Simulation summary

| formula | case | method | remark | result |
|---|---|---|---|---|
| OH/H-terminated Si(100)-(2×1) (one of each per dimer, all OH on the same side of the dimer row) | band of the Si-H stretch of SiH bonded to three Si (one mode per cell) at the reacting site before the step O-H* + HfCl4 → O-HfCl3* + HCl, cell covering 1.2 square nanometres | r2SCAN+rVV10 | - | average length of the stretching bonds 1.494 angstrom; longitudinal Cartesian force constant between the bonded atoms 15.9 eV/Å² |
| hydroxylated α-cristobalite SiO₂(101) (single silanols, 4.9 OH/nm²) | band of the antisymmetric Si-Cl stretch of Cl bonded to Si (2 modes per cell) at the reacting site after the step O-H* + Si(nPr)Cl3 → O-SiCl3* + C3H8, cell covering 1.6 square nanometres | PBEsol | the product may have lower forms | average length of the stretching bonds 2.031 angstrom |